At the MACE-MPA-0 (machine-learned potential) level, La3GdPt4Bi4 in P-43m (+0.75% uniaxial strain along [001]) shows an energy relative to the unstrained cell of 0.452 meV/atom and a uniaxial stress, positive in tension of 0.689 GPa. According to DFT (LDA), B2 CoTi has a density of states within about 0.2 eV of the Fermi level of 1.278 states/eV per atom, a mean Fermi velocity of 3.432 10⁵ m/s and a largest spin moment on one atom of 0.000 μB. According to optB88-vdW, Sr₂PbSnO₆ in C2/m, no. 12 has a volume of 14.8 Å³ per atom. At the DFT-PBE level, beta-tridymite silica in P6₃/mmc, no. 194 (-1% isotropic strain within the (11-20) plane) shows a mean in-plane stress, positive in tension of -2.197 GPa. According to PBE+D3(BJ), WReS₄ in Pm, no. 6 has a lattice constant a of 5.644 Å, a lattice constant b of 3.173 Å, a lattice constant c of 12.00 Å, a density of 7.751 g/cm³, a mean distance to the nearest neighbour of 2.400 Å and a β of the conventional cell of 96.50 °. At the DFT-r2SCAN level, InSn in Pm-3m, no. 221 (remark: doubtful: it includes the strain energy of another functional's geometry) shows a formation energy of 0.14 eV per atom. According to DFT-PBEsol, ZrSiO₄ (zirconium silicate) in C2, no. 5 has a hole mass (harmonic mean over directions) of 1.514 m_e. At the WC level, VSSe in P-6m2, no. 187 (nonmagnetic calculation) (remark: doubtful: it includes the strain energy of another functional's geometry) shows an energy relative to the ferromagnetic start of 31.91 meV per V atom.